Computed values

RPBE gives N solute diffusion along the fcc-Rh Σ7 (321)/[-111] symmetric tilt GB (remark: the same calculation in r2SCAN missed its lab check) a segregation energy from its most stable site in bulk Rh (negative if bound) of -0.85 eV.